DFT results

Electrons in Er2Si2O7 in C2/m was studied in HSE06, where its thermoelectric power (TEP) at 600 K with doping of 1e+18 per cubic centimetre equals -492 uV/K, its thermoelectric power (TEP) at 600 K with doping of 1e+19 per cubic centimetre equals -296 uV/K and its thermoelectric power (TEP) at 600 K with doping of 1e+20 per cubic centimetre equals -123 uV/K. Within HSE06+SOC, negative charge carriers (e⁻) in Ba₃Bi₂MgO₉ in P-3m1 is found to have a thermoelectric power (TEP) at 600 K with doping of 1e+18 per cubic centimetre of -357 uV/K, a thermoelectric power (TEP) at 600 K with doping of 1e+19 per cubic centimetre of -174 uV/K and a thermoelectric power (TEP) at 600 K with doping of 1e+20 per cubic centimetre of -56 uV/K. Within r2SCAN+SOC, p-type carriers in SrZn₂O₃ in Immm is found to have a thermoelectric power (TEP) at 600 K with doping of 1e+18 per cubic centimetre of 725 uV/K, a thermoelectric power (TEP) at 600 K with doping of 1e+19 per cubic centimetre of 527 uV/K, a thermoelectric power (TEP) at 600 K with doping of 1e+20 per cubic centimetre of 330 uV/K and a thermoelectric power (TEP) at 600 K with doping of 1e+21 per cubic centimetre of 138 uV/K. P-type carriers in RbCu₂VS₄ in Ama2 was studied in HSE06+SOC, where its thermoelectric power (TEP) at 600 K with doping of 1e+18 per cubic centimetre equals 740 uV/K, its thermoelectric power (TEP) at 600 K with doping of 1e+19 per cubic centimetre equals 542 uV/K, its thermoelectric power (TEP) at 600 K with doping of 1e+20 per cubic centimetre equals 347 uV/K and its thermoelectric power (TEP) at 600 K with doping of 1e+21 per cubic centimetre equals 168 uV/K. Within HSE06+SOC, p-type carriers in Zn₂SiO₄ in I-42m is found to have a thermoelectric power (TEP) at 600 K with doping of 1e+18 per cubic centimetre of 737 uV/K, a thermoelectric power (TEP) at 600 K with doping of 1e+19 per cubic centimetre of 539 uV/K, a thermoelectric power (TEP) at 600 K with doping of 1e+20 per cubic centimetre of 343 uV/K and a thermoelectric power (TEP) at 600 K with doping of 1e+21 per cubic centimetre of 166 uV/K. P-type carriers in BaAg₂SiTe₃S in Cm was studied in HSE06+SOC, where its thermoelectric power (TEP) at 600 K with doping of 1e+18 per cubic centimetre equals 476 uV/K, its thermoelectric power (TEP) at 600 K with doping of 1e+19 per cubic centimetre equals 281 uV/K, its thermoelectric power (TEP) at 600 K with doping of 1e+20 per cubic centimetre equals 117 uV/K and its thermoelectric power (TEP) at 600 K with doping of 1e+21 per cubic centimetre equals 65 uV/K. Within r2SCAN+SOC, holes in Sc2WO6 in P42/mnm is found to have a thermoelectric power (TEP) at 600 K with doping of 1e+18 per cubic centimetre of 678 uV/K, a thermoelectric power (TEP) at 600 K with doping of 1e+19 per cubic centimetre of 480 uV/K, a thermoelectric power (TEP) at 600 K with doping of 1e+20 per cubic centimetre of 284 uV/K and a thermoelectric power (TEP) at 600 K with doping of 1e+21 per cubic centimetre of 110 uV/K. P-type carriers in TiSnS₃ in Pnma was studied in r2SCAN+SOC (remark: The undoped crystal's own electrons and holes change the coefficient by 10 μV/K or more up to 10¹⁹ per cm³ at 600 K and up to 10²⁰ at 900 K, and the second set's often at heavier doping and lower temperature too. Those values hang on the gap, and on giving electrons and holes the same relaxation time. r2SCAN usually makes a gap too narrow. HSE06 gives these bands a gap of 0.82 eV), where its thermoelectric power (TEP) at 600 K with doping of 1e+18 per cubic centimetre equals 138 uV/K, its thermoelectric power (TEP) at 600 K with doping of 1e+19 per cubic centimetre equals 306 uV/K, its thermoelectric power (TEP) at 600 K with doping of 1e+20 per cubic centimetre equals 185 uV/K and its thermoelectric power (TEP) at 600 K with doping of 1e+21 per cubic centimetre equals 46 uV/K.